DFT results

| crystal | symmetry | case | functional | result |
|---|---|---|---|---|
| monoclinic Mo1 N3 W2 | C2, no. 5 | W_Mo^× defect, supercell of 36 atoms | BEEF-vdW | average DOS within approximately ±0.4 eV of the Fermi level 0.552 states/eV per atom |
| orthorhombic C3 Hf2 N1 Ta2 | Pmmm, no. 47 | C_N^× defect, supercell of 32 atoms | DFT (PBEsol) | average DOS within approximately ±0.4 eV of the Fermi level 0.235 states/eV per atom |
| trigonal S4 Se2 Ti3 | P3m1, no. 156 | As_Se defect (site 2 of 2), substitution level 1/8 | HSE06+D3(BJ) | average DOS within approximately ±0.4 eV of the Fermi level 0.137 states/eV per atom |
| tetragonal Co3 Fe2 Pd3 | P-4m2, no. 115 | B_i^× defect, supercell of 32 atoms | DFT (PBEsol) | average DOS within approximately ±0.4 eV of the Fermi level 0.792 states/eV per atom; spin polarization near EF -54.38 %; cell spin magnetic moment 45.64 μ_B; maximum local spin moment 3.060 μ_B |